With r2SCAN meta-GGA, we obtain for RhLaCa2 in #63 a magnetization M of 0.00 μB/atom. Calculations on CdIn4P4Se in R3m with r2SCAN+rVV10 yield a volume per atom of 26.0 Å^3/atom. Calculations on AlZnON in #26 (temperature: 300) with HSE06 hybrid DFT yield a highest principal lattice thermal conductivity at 300 K from the Peierls–Boltzmann equation with the HSE06 hybrid functional of 30.04 W/(m K), a Tr(κ_L)/3 of the isotope-pure crystal at 300 K from the phonon Boltzmann equation with HSE06 of 27.61 W/(m K), a four-phonon scattering rate normalized to the total rate for heat-carrying phonons at 300 K (BTE at the HSE06 level) of 7.5 %, a Λ at κ_cum/κ_L = 0.5 (HSE06 phonon BTE, 300 K) of 179.5 nm, a phonon thermal conductivity along a at 300 K from the BTE with HSE06 force constants of 30.04 W/(m K) and a HSE06 phonon thermal conductivity in the b direction at 300 K from Boltzmann transport theory of 23.12 W/(m K). Calculations on InSn2S4 in Cmmm with r2SCAN+rVV10 yield a plasma frequency ω_p along a of 3.67 eV, a plasma energy along the b direction of 4.15 eV, a Drude plasma frequency for E ∥ c of 3.77 eV and a maximum plasma frequency over all directions of 4.15 eV. With r2SCAN meta-GGA, we obtain for Sn2Rh2Ac in #129 a magnetization M of 0.00 μB/atom. With r2SCAN+rVV10, we obtain for Be2ZnTe3 in #44 a modulus of rigidity (G) of 36 GPa and a modulus of elasticity of 89 GPa. With r2SCAN meta-GGA, we obtain for InHgMg(10-11) surface in #189 a surface energy per unit area of 0.49 J/m². With r2SCAN+rVV10, we obtain for AgYBaTe3 in #63 a lattice contribution to the thermal conductivity at 300 K, maximized over direction (Boltzmann equation, r2SCAN functional) of 1.98 W/(m K). Calculations on Sr3Nb2O7 in Cmcm with r2SCAN meta-GGA yield a magnetization M of 0.00 μB/atom. With a calculation of effective masses (r2SCAN on HSE06's structure, without spin-orbit coupling), we obtain for rutile GeO2 in #136 a smallest principal value of the conduction-band effective mass tensor of 0.24 m0, a maximum directional electron effective mass of 0.30 m0, an electron DOS mass of 0.27 m0, an interband spacing to the next-higher band at the electron band edge of 4.14 eV, a closest approach in energy of the next band to the lowest conduction band in the vicinity of the CBM of 4.04 eV and a splitting between the spin-up and spin-down conduction band minima of 0.00 eV. With Kwant, on bands from HSE06 with spin-orbit coupling, we obtain for SnMg2SiN4 in #31 (plane: (1 0 0), donors: 10, acceptors: 10, bias: 0.6, permittivity: 11.3) (remark: or less, with a chosen permittivity of 11.3) a peak forward tunneling current density of -6 log₁₀ of A/cm². With r2SCAN+D4, we obtain for Hf2Se3S3 in Pm a modulus of rigidity (G) of 21 GPa and a modulus of elasticity of 53 GPa.